Simulation summary

DFT (r2SCAN) gives LuAg4In (#216) a crystal density of 10.18 g/cm3, an energy above the convex hull of competing phases of 32 meV per atom, a cohesive energy Ec of 3.24 eV per atom and a DOS at the Fermi level of 0.13 per eV per atom.

DFT (r2SCAN) predicts that PdBO2 (#166) has a crystal density of 7.46 g/cm3, an energy above the convex hull of competing phases of 722 meV per atom, a cohesive energy Ec of 5.02 eV per atom and a DOS at the Fermi level of 0.11 per eV per atom.

DFT (r2SCAN) predicts that KSbCl2F2 (P21/m) has a crystal density of 3.14 g/cm3, an energy above the convex hull of competing phases of 22 meV per atom and a cohesive energy Ec of 3.39 eV per atom.

DFT (r2SCAN) predicts that ThOsI (P-3m1) has a crystal density of 9.40 g/cm3, an energy above the convex hull of competing phases of 35 meV per atom, a cohesive energy Ec of 5.95 eV per atom and a DOS at the Fermi level of 0.54 per eV per atom.

DFT (r2SCAN) predicts that Sc2TlN (#194) has a crystal density of 7.41 g/cm3, an energy above the convex hull of competing phases of 31 meV per atom, a cohesive energy Ec of 5.00 eV per atom and a DOS at the Fermi level of 0.53 per eV per atom.

r2SCAN+rVV10 gives NaZr3Te3 (#176) a crystal density of 5.57 g/cm3, an energy above the convex hull of competing phases of 246 meV per atom, a cohesive energy Ec of 4.57 eV per atom and a DOS at the Fermi level of 0.28 per eV per atom.

DFT (r2SCAN) gives K2PdH3 (#71) a crystal density of 3.07 g/cm3, an energy above the convex hull of competing phases of 45 meV per atom, a cohesive energy Ec of 2.43 eV per atom and a DOS at the Fermi level of 0.14 per eV per atom.

r2SCAN+rVV10 predicts that NaGeBr3 (#161) has a crystal density of 3.58 g/cm3, an energy above the convex hull of competing phases of 21 meV per atom and a cohesive energy Ec of 2.97 eV per atom.

DFT (r2SCAN) gives NaAlGe (#129) a crystal density of 3.22 g/cm3, an energy above the convex hull of competing phases of -120 meV per atom, a cohesive energy Ec of 3.11 eV per atom and a DOS at the Fermi level of 0.10 per eV per atom.

r2SCAN+rVV10 gives ThNiSi (#109) a crystal density of 9.17 g/cm3, an energy above the convex hull of competing phases of -32 meV per atom, a cohesive energy Ec of 6.19 eV per atom and a DOS at the Fermi level of 0.76 per eV per atom.

r2SCAN+rVV10 predicts that Lu2Cu2Pb (Cmmm) has a crystal density of 11.24 g/cm3, a cohesive energy Ec of 4.51 eV per atom and a DOS at the Fermi level of 0.605 per eV per atom.

r2SCAN+rVV10 gives NaLiBa2Bi2 (#187) a crystal density of 5.77 g/cm3 and a cohesive energy Ec of 3.02 eV per atom.

DFT-PBE predicts that Pd2TeCl2 (#72) has a crystal density of 4.70 g/cm3, an energy above the convex hull of competing phases of 9 meV per atom and a cohesive energy Ec of 3.01 eV per atom.

r2SCAN+rVV10 predicts that thallium trichloride (#12) has a crystal density of 4.66 g/cm3, an energy above the convex hull of competing phases of -95 meV per atom and a cohesive energy Ec of 2.51 eV per atom. In the lab, it shows a density of 4.7 g/cm³ (298 K) and a cohesive energy of 2.23 eV per atom (heats of formation).

DFT (r2SCAN) predicts that AgCaCl3 (#63) has a crystal density of 3.52 g/cm3 and a cohesive energy Ec of 3.62 eV per atom.

DFT (r2SCAN) predicts that stannous tungstate (#7) has a crystal density of 6.39 g/cm3, an energy above the convex hull of competing phases of 42 meV per atom and a cohesive energy Ec of 5.75 eV per atom.

DFT-PBEsol predicts that NaAlSiO4 (I-4) has a crystal density of 2.53 g/cm3. Experimentally, NaAlSiO4 (nephelite, P63) has a density of 2.619 g/cm³ (294 K).

r2SCAN+rVV10 gives Sr2ZnSb2 (#187) a crystal density of 5.02 g/cm3, an energy above the convex hull of competing phases of 156 meV per atom, a cohesive energy Ec of 3.09 eV per atom and a DOS at the Fermi level of 0.27 per eV per atom.

r2SCAN+rVV10 gives KAcSiTe4 (#4) a crystal density of 5.18 g/cm3, an energy above the convex hull of competing phases of 0 meV per atom and a cohesive energy Ec of 3.87 eV per atom.

r2SCAN+rVV10 predicts that RbAlH2F2 (P4/mmm) has a crystal density of 3.20 g/cm3, an energy above the convex hull of competing phases of 41 meV per atom and a cohesive energy Ec of 3.79 eV per atom.

DFT (r2SCAN) predicts that ThIrSi (#194) has a crystal density of 12.02 g/cm3, a cohesive energy Ec of 6.99 eV per atom and a DOS at the Fermi level of 0.884 per eV per atom.

DFT (r2SCAN) gives potassium fluoroborate (#216) a crystal density of 2.26 g/cm3, an energy above the convex hull of competing phases of 59 meV per atom and a cohesive energy Ec of 4.95 eV per atom. Experimentally, KBF4 (Pnma) has a density of 2.5 g/cm³ (printed as relative density).

r2SCAN+rVV10 predicts that rock-salt ScSe (Fm-3m) has a crystal density of 5.11 g/cm3, an energy above the convex hull of competing phases of 33 meV per atom, a cohesive energy Ec of 5.29 eV per atom and a DOS at the Fermi level of 0.59 per eV per atom.

r2SCAN+rVV10 gives Sc4OSe5 (#12) a crystal density of 4.35 g/cm3, an energy above the convex hull of competing phases of 147 meV per atom and a cohesive energy Ec of 5.48 eV per atom.